formula	system	method	remark	quadrupole coupling C_Q of ⁶⁷Zn [MHz]	field-gradient asymmetry η
amorphous InGaZnO4 (cooled at 270 K/ps)	Zn atom (with a share of the trapped electrons; neighbours O at 1.99, 2.12 and 2.15 Å; nearest metal Zn at 2.50 Å; 1.81 Å from the defect) at an O vacancy holding one H (charge -1; as H on metal; the missing O was bonded to 1 In, 1 Ga and 2 Zn; nearest metals Zn at 1.7 Å, Zn at 1.8 Å, Ga at 1.8 Å, In at 2.6 Å and Zn at 3.3 Å)	HSE06 on r2SCAN geometries	such values missed their lab check; a learned potential made the glass; it may ionize in a larger cell; metals trap two of the electrons, and in HSE06 such forms are almost never as stable as charge +1	-17.8	0.72